Computed values

We ran r²SCAN on Mg_C in 4H-SiC (2a site, CN = 4 (Si), d_avg = 1.89 Å) and found that its Mg–C nearest-neighbour bond length for charge +4 is 2.12 Å, its off-centre displacement of the Mg atom at charge +4 is 1.04 Å, its Mg–C nearest-neighbour bond length for charge +3 is 2.15 Å, its off-centre displacement of the Mg atom at charge +3 is 0.99 Å, its Mg–Si nearest-neighbour bond length for charge +2 is 2.28 Å and its off-centre displacement of the Mg atom at charge +2 is 0.75 Å.